rhombohedral FeCo2Ni4 (space group No. 160), Ni-site Li (next to 3 Co and 9 Ni), 25% Li doping by DFT-PBEsol -> electronic DOS in a window of about ±0.4 eV centered on the Fermi energy 1.049 states/eV per atom, spin polarisation of the electronic states near the Fermi level -55.30 %, total spin moment m_s of the cell 7.417 Bohr magnetons, maximum site-projected spin moment 2.475 Bohr magnetons
tetragonal Ba2MnZn2As2O2 (space group No. 139), neutral As vacancy defect, 36-atom supercell by DFT-HSE06 -> electronic DOS in a window of about ±0.4 eV centered on the Fermi energy 0.100 states/eV per atom, total spin moment m_s of the cell 17.94 Bohr magnetons, maximum site-projected spin moment 4.312 Bohr magnetons
cubic Co3Ga (space group No. 225), Co-site Ir (next to 8 Co), 1/24 substitution by DFT-PBEsol -> electronic DOS in a window of about ±0.4 eV centered on the Fermi energy 1.194 states/eV per atom, spin polarisation of the electronic states near the Fermi level -63.47 %, maximum site-projected spin moment 1.683 Bohr magnetons
hexagonal Sc6RuBi2 (space group No. 189), neutral Bi vacancy defect, 27-atom supercell by DFT-PBEsol -> electronic DOS in a window of about ±0.4 eV centered on the Fermi energy 1.082 states/eV per atom
orthorhombic Mg5Y6Bi (space group No. 71) by optB88-vdW -> electronic DOS in a window of about ±0.4 eV centered on the Fermi energy 0.839 states/eV per atom
triclinic Li2Ga22Ge3 (space group No. 1), dopants on nearby sites by DFT (LDA) (remark: doubtful) -> electronic DOS in a window of about ±0.4 eV centered on the Fermi energy 0.337 states/eV per atom
monoclinic In3SnBi (space group No. 12), In-site Cd (next to 3 Bi, 6 In and 3 Sn), 1/18 substitution by DFT-HSE06 (remark: doubtful) -> electronic DOS in a window of about ±0.4 eV centered on the Fermi energy 0.397 states/eV per atom
Ti3TaNb3C7 (space group R3m), N substituting for C (site 5 of 7), 14.3% N by vdW-DF -> electronic DOS in a window of about ±0.4 eV centered on the Fermi energy 0.335 states/eV per atom
tetragonal Cu7GaSi2 (space group No. 139) by DFT-PBEsol -> electronic DOS in a window of about ±0.4 eV centered on the Fermi energy 0.307 states/eV per atom
trigonal LaPdZn (space group No. 157) by DFT-r2SCAN -> electronic DOS in a window of about ±0.4 eV centered on the Fermi energy 0.649 states/eV per atom
orthorhombic ScCuAlIn (space group No. 47) by OFR2 -> electronic DOS in a window of about ±0.4 eV centered on the Fermi energy 0.529 states/eV per atom
hexagonal Ti4C2SbP (space group No. 187), Sb-site Sn, 1/4 substitution by r²SCAN+SOC -> electronic DOS in a window of about ±0.4 eV centered on the Fermi energy 0.439 states/eV per atom
tetragonal RuPt4 (space group No. 87), neutral H at an interstitial site, 30-atom supercell by DFT-PBEsol -> electronic DOS in a window of about ±0.4 eV centered on the Fermi energy 1.286 states/eV per atom
tetragonal ZrPd2Si2 (space group No. 139), neutral Si vacancy defect, 25-atom supercell by HISS -> electronic DOS in a window of about ±0.4 eV centered on the Fermi energy 0.380 states/eV per atom
Cr2Ru4BeSn (space group P4/mmm) by DFT (LDA) (remark: doubtful) -> electronic DOS in a window of about ±0.4 eV centered on the Fermi energy 0.811 states/eV per atom, spin polarisation of the electronic states near the Fermi level 9.33 %, maximum site-projected spin moment 1.755 Bohr magnetons, energy relative to the composition-weighted average of CrRu2Sn and CrRu2Be in their Fm-3m forms 59.11 meV per atom
Sn2Ge3 (space group Cm), neutral Ge vacancy (next to 3 Ge and 1 Sn), 30-atom cell by DFT-HSE06 (remark: doubtful: a label or description may not fit the structure that was computed) -> electronic DOS in a window of about ±0.4 eV centered on the Fermi energy 0.174 states/eV per atom
cubic manganese aluminum (space group No. 221), Al-site W, 25% W doping by vdW-DF -> electronic DOS in a window of about ±0.4 eV centered on the Fermi energy 0.850 states/eV per atom, spin polarisation of the electronic states near the Fermi level -76.87 %, total spin moment m_s of the cell 5 Bohr magnetons, maximum site-projected spin moment 1.398 Bohr magnetons
monoclinic Ti3GaC (space group No. 12) by optB88-vdW -> electronic DOS in a window of about ±0.4 eV centered on the Fermi energy 0.805 states/eV per atom
orthorhombic Ge3C (space group No. 44) by GFN1-xTB (tight binding) -> electronic DOS in a window of about ±0.4 eV centered on the Fermi energy 0.069 states/eV per atom, G_VRH 50.05 GPa, Hill-averaged Young's modulus 128.3 GPa, max. Γ phonon freq. (computed cell) 518.0 cm⁻¹, alloy formation energy referenced to the P63/mmc phases of germanium and carbon 699.3 meV per atom, polycrystalline Poisson's ratio ν (Hill average) 0.282
monoclinic PdCo2AuIn6 (space group No. 6) by DFT-PBEsol -> electronic DOS in a window of about ±0.4 eV centered on the Fermi energy 0.544 states/eV per atom
Mg9Si5 (space group P63/m) by HISS -> electronic DOS in a window of about ±0.4 eV centered on the Fermi energy 0.028 states/eV per atom
YRuIrSi2 (space group I-4m2), Pd substituting for Ru, 11.1% Pd by DFT-PBEsol -> electronic DOS in a window of about ±0.4 eV centered on the Fermi energy 0.362 states/eV per atom
tetragonal dichromium carbide (space group No. 140) by TPSS -> electronic DOS in a window of about ±0.4 eV centered on the Fermi energy 0.864 states/eV per atom
tetragonal MnPt14Pd (space group No. 123), neutral Pt vacancy defect (site 3 of 5), 32-atom supercell by DFT-HSE06 -> electronic DOS in a window of about ±0.4 eV centered on the Fermi energy 0.630 states/eV per atom, spin polarisation of the electronic states near the Fermi level -37.25 %, total spin moment m_s of the cell 23.86 Bohr magnetons, maximum site-projected spin moment 4.379 Bohr magnetons
orthorhombic WIr2Al8 (space group No. 71) by DFT-r2SCAN -> electronic DOS in a window of about ±0.4 eV centered on the Fermi energy 0.243 states/eV per atom
tetragonal Sr2InRh3Sn4 (space group No. 115) by OFR2 -> electronic DOS in a window of about ±0.4 eV centered on the Fermi energy 0.606 states/eV per atom
tetragonal PtPdSi (space group No. 129), neutral Pt-on-Pd antisite, 24-atom supercell by revTPSS -> electronic DOS in a window of about ±0.4 eV centered on the Fermi energy 0.212 states/eV per atom
cubic TaCo2 (space group No. 227), Ta-site Mn, 25% Mn doping by mBEEF -> electronic DOS in a window of about ±0.4 eV centered on the Fermi energy 0.815 states/eV per atom, spin polarisation of the electronic states near the Fermi level -9.76 %, total spin moment m_s of the cell 13.63 Bohr magnetons, maximum site-projected spin moment 3.624 Bohr magnetons
tetragonal La2AuZn4Al3 (space group No. 115), neutral Au-on-Zn antisite (site 1 of 3), 30-atom supercell by HSEsol -> electronic DOS in a window of about ±0.4 eV centered on the Fermi energy 0.422 states/eV per atom
orthorhombic Ba6Au2Al (space group No. 69), neutral Au self-interstitial, 27-atom supercell by DFT-r2SCAN -> electronic DOS in a window of about ±0.4 eV centered on the Fermi energy 0.814 states/eV per atom
orthorhombic ordered Ga0.5Al1.5NSb (space group No. 35), Sb-site Ge, 1/8 substitution by DFT (LDA) -> electronic DOS in a window of about ±0.4 eV centered on the Fermi energy 0.250 states/eV per atom
B2 RhIn, In-site Ge, 1/16 substitution by DFT (LDA) -> electronic DOS in a window of about ±0.4 eV centered on the Fermi energy 0.560 states/eV per atom